Calculated properties

the gas-phase dissociative electron attachment e⁻ + MoHF4 → MoF4 + H⁻ | B2GP-PLYP-D3(BJ)//ωB97X-D3(BJ) (remark: not checked against measurements) | 0 K thermochemical threshold energy: 1.19 eV